- 4H-SiC, interstitial H atom neighboring an interstitial O atom, 4H polytype, charge 0, spin 1/2, about C1 symmetry, nucleus: C with 4 Si at 1.87 to 1.90 Å, 4.48 Å from the atom with the most spin: HSE06 hybrid DFT (remark: this charge is never the stable one) ¹³C hyperfine tensor eigenvalue with the smallest absolute value 24.7 MHz, intermediate-magnitude principal value of the ¹³C hyperfine tensor 24.8 MHz, A(¹³C) principal value (largest in magnitude) 27.9 MHz, core polarisation term of the ¹³C isotropic HFCC -0.48 MHz
- diamond (C), monovacancy neighboring an interstitial H atom, charge 0, spin 3/2, about C3v symmetry, nucleus: C with 4 C at 1.53 to 1.55 Å, 2.39 Å from the atom with the most spin, mean of 9 alike: HSE06 hybrid DFT (remark: a state with opposed spins is lower; not HSE06's ground state) ¹³C hyperfine tensor eigenvalue with the smallest absolute value 10.0 MHz, intermediate-magnitude principal value of the ¹³C hyperfine tensor 10.1 MHz, A(¹³C) principal value (largest in magnitude) 15.8 MHz, core polarisation term of the ¹³C isotropic HFCC -1.74 MHz